[r2SCAN-D4/SMD//B3LYP-D4 with no outer waters] aqueous conversion of [Mn(HO2)3(H2O)3]⁻ (distorted octahedral, sextet, ligand bound by 2 O and 1 OH, protonated at O ×2 and coordinated O) to [Mn(HO2)2(H2O2)(OH)(H2O)]⁻ (trigonal bipyramidal, sextet, ligand bound by 2 O and 1 OH, protonated at O ×3 and coordinated O), balanced by liquid water; ligand, in any protonation state: peroxide (remark: not checked against measurements): ΔG°(25 °C) = -8.3 kJ/mol
[ωB97M-V//ωB97X-D3(BJ)] gas-phase dissociation Hnacnac⁺ → CH3NHC(CH2)CHC(CH3)NCH3 + H⁺, parent molecule: N,N'-dimethyl-2,4-pentanediimine (enamine) (remark: not checked against measurements): dissociation energy at 0 K = 10.33 eV
[optB88-vdW//rev-vdW-DF2] CuAl (C2/m, no. 12), (110) surface plane, outer planes as cut: Cu/Al/Cu/Al at depths of 0.0/0.2/0.6/1.0 Å, axes: 12.1 × 4.1 × 6.9 Å (remark: not checked against measurements): specific surface energy (at mid-range chemical potentials) = 1.52 J m⁻²
[transition-state theory on r2SCAN+rVV10] vitreous Hf2Si2O5N2, reaction Hf-N + NH3 → Hf-NH2 + H-N of one molecule with one Hf-N bond, at one 2.38 Å bond picked as typical, with the attacked Hf bonded to 4 O and 2 N, and the leaving N to 2 Si and 2 Hf at angles of 94°, 96° and 141° to the bond (remark: not checked against measurements; a learned potential made the glass; other bonds change too; may be several orders of magnitude too high; the search is unsure in glasses with a metal; the highest of 2 saddles; no tunnelling or back reaction): log₁₀ k (k in s⁻¹, from the reactant complex, 25 °C) = -18.0, log10 per-bond rate (s⁻¹, equilibrated with 1 bar of gas, 25 °C) = -27.7
[ωB97M-V/SMD//B3LYP-D4] the fourth transition state in the aqueous cleavage of the Si-N bond of Si(NH2)2(OH)-NHSiH3 (a cluster model of silicon nitride) by water (helped by H3PO4), 3 further explicit waters, etchant at 1 mol/L, associative path; at this point: H transfer: Wiberg index of the scissile Si–N bond to the leaving group = 0.63, central Si atomic charge (IAO) = 1.75 e, IAO partial charge of the leaving nitrogen atom = -1.15 e
[LAK ΔSCF on r2SCAN geometries] amorphous indium-gallium oxide (1:1 In:Ga), In atom (neighbours O at 2.05, 2.14, 2.16, 2.19, 2.22 and 2.24 Å; nearest metal Ga at 2.91 Å; 3.42 Å from the defect) at an O vacancy (charge +2; the missing O was bonded to 1 In and 2 Ga; nearest metals Ga at 1.8 Å, In at 2.3 Å, Ga at 2.7 Å, Ga at 2.8 Å and In at 3.2 Å) (remark: not checked against measurements; a learned potential made the glass; includes a lasting rearrangement of the glass; without the cell's charged background, about 0.2 eV higher per unit of positive charge): In 3d core-level binding energy shift relative to the In average in the defect-free film = -0.66 eV
[r2SCAN molecular dynamics] bare W(100), one impact of a neutral 8 eV He atom, incident along the normal, on a line that passes 1.81 Å from W at the top and 1.89 Å from W at the top, slab at 0 K, depths below the host's highest atom, negative above it (remark: one trajectory, not a mean): net potential-energy increase ΔE_p after 26.5 fs = 6.41 eV, net potential-energy increase ΔE_p after 33.8 fs = 7.42 eV, net potential-energy increase ΔE_p after 45.9 fs = 4.41 eV, net potential-energy increase ΔE_p after 55.9 fs = 2.11 eV, net potential-energy increase ΔE_p after 60 fs = 1.55 eV, net potential-energy increase ΔE_p after 67.7 fs = 1.26 eV
[DFT (PBEsol)] monoclinic (P21/c) HfO2 with Cr on 6.25% of the cation sites and compensating vacancies on 1.56% of the O sites, stress-free, one quasi-random Hf30Cr2O63 cell (remark: not checked against measurements): shortest lattice parameter of the pseudocubic cell = 5.092 Å, middle pseudocubic lattice parameter = 5.146 Å, longest edge of the pseudocubic cell = 5.280 Å
[HSE06-D3//r2SCAN+rVV10] AsH3 adsorbed on β-Si3N4(0001) with 6.0 NH2 and 6.0 NH per nm², coverage 0.67 per nm², intact (remark: not checked against measurements): adsorption energy, defined as E(adsorbate/surface) − E(surface) − E(free adsorbate) = -0.33 eV
[transition-state theory on r2SCAN+rVV10] bare molybdenum(110), reaction [C2H5O]* + HfCl4 → Cl* + [C2H5O]HfCl3 at a full inhibitor layer of ethanol (bound by EtOH → C2H5O* + ½ H2; 5.9 per nm²), less one molecule per cell,, 1.54 nm² cell, gas at 10 Pa (remark: not checked against measurements; from a constrained structure, not a true saddle; the reference layer relaxed to a lower form; the top may be a constrained point on the way into the layer; with estimated vibrations): log10 of the reverse rate constant in s⁻¹ at 250 °C = -0.7, log10 of the reactive sticking probability at 250 °C = -5.9
[r2SCAN with a full core hole] amorphous In-Ga-Zn-O (In:Ga:Zn = 5:1:6), O atom (of a hydroxyl; neighbours Zn at 2.06 Å (which has 4 O), Zn at 2.11 Å (4 O), In at 2.25 Å (6 O); H at 1.001 Å; 1.0 Å from the defect) at interstitial H (charge +1; as a hydroxyl; nearest metals Zn at 2.4 Å, Zn at 2.5 Å, In at 2.5 Å, Zn at 2.5 Å and Ga at 2.6 Å), 1 eV broadening, energy scale calibrated to ZnO's measured peak (remark: such values missed their lab check; a learned potential made the glass): O K-edge absorption onset at a cross section of 0.25 Mb = 533.41 eV, O K-edge XAS intensity-weighted average energy (IWAE, 528–548 eV) = 539.37 eV, E_peak (O K-edge XAS, peak 1 of 2) = 535.3 eV, photon energy of O K-edge absorption peak 2 of 2 = 539.1 eV
[r2SCAN + dilute-defect thermodynamics] NiAl (Pm-3m, no. 221), V_{Ni} defect (remark: not checked against measurements): low-T effective defect formation energy, E_f^eff, for the on-stoichiometry crystal = 0.68 eV